{"compound": "Rb2MnHgCl6", "space_group": "Fm-3m", "system": "(100) surface, 10.8 Å film", "method": "r2SCAN+rVV10", "remark": "not the ground state", "surface formation energy [J/m²]": 0.36}
{"compound": "tetragonal MgZnO₂(100) slab", "space_group": "P4/nmm, tetragonal", "system": "slab thickness = 6.0 Å", "method": "GGA-PBEsol", "surface formation energy [J/m²]": 1.87}